Computed values

α-Ga$_2$O$_3$ (R-3c) with 1.04 at.% of the O sublattice occupied by F (6.5×10^20 cm^-3), periodic array of neutral dopants, at the undoped r2SCAN lattice, site symmetry 2 by r²SCAN (remark: not checked against measurements) -> interatomic distance from F averaged over its first nearest neighbors (1NN) 2.151 Å, minimum nearest-neighbour distance of F 2.022 Å, maximum F–ligand bond length 2.279 Å, distance of F from the ideal lattice position 0.13 Å, mean nearest-neighbour distance at the substitution site in the pristine host 1.999 Å